Simulation summary

Within r2SCAN, an O atom (bonded to 2 Ga and 1 Zn; 2.70 Å from the defect) at an O vacancy holding one H (charge -1; as H on metal; the missing O was bonded to 3 Ga; nearest metals Ga at 1.6 Å, Ga at 1.8 Å, Ga at 2.1 Å, Ga at 3.4 Å and Ga at 3.6 Å) in amorphous indium gallium zinc oxide with an atomic ratio of In:Ga:Zn = 1:3:2 (remark: such values missed their lab check; a learned potential made the glass; metals trap two of the electrons, and in HSE06 such forms are almost never as stable as charge +1) is found to have an oxygen-17 quadrupolar coupling C_Q of 5.00 MHz and an electric field gradient asymmetry parameter of 0.83.

An O atom (bonded to 3 Ga; 2.27 Å from the defect) at an O vacancy (charge +2; the missing O was bonded to 3 Ga; nearest metals Ga at 1.7 Å, Ga at 2.0 Å, Ga at 2.0 Å, Ga at 3.0 Å and Ga at 3.5 Å) in amorphous Ga2O3 was studied in r2SCAN (remark: such values missed their lab check; a learned potential made the glass; includes a lasting rearrangement of the glass), where its oxygen-17 quadrupolar coupling C_Q equals 6.06 MHz and its electric field gradient asymmetry parameter equals 0.48.

An O atom (bonded to 1 In, 1 Ga and 2 Zn; 3.15 Å from the defect) at an O vacancy holding one H (charge -1; as H on metal; the missing O was bonded to 1 In, 1 Ga and 2 Zn; nearest metals Zn at 1.9 Å, Ga at 1.9 Å, Zn at 2.4 Å, In at 3.2 Å and Ga at 3.4 Å) in amorphous indium gallium zinc oxide with an atomic ratio of In:Ga:Zn = 3:1:2 was studied in LAK on r²SCAN geometries (remark: such values missed their lab check; a learned potential made the glass; it may ionize in a larger cell; metals trap two of the electrons, and in HSE06 such forms are almost never as stable as charge +1), where its oxygen-17 quadrupolar coupling C_Q equals -2.51 MHz.

An O atom (bonded to 2 In, 1 Ga and 1 Zn; 3.19 Å from the defect) at an O vacancy holding one H (charge +1; as H on metal; the missing O was bonded to 3 In and 1 Ga; nearest metals In at 2.1 Å, In at 2.2 Å, Ga at 2.3 Å, In at 2.3 Å and Ga at 3.3 Å) in InGaZnO4 with an amorphous structure was studied in HSE06 on r²SCAN geometries (remark: such values missed their lab check; a learned potential made the glass), where its oxygen-17 quadrupolar coupling C_Q equals -1.75 MHz.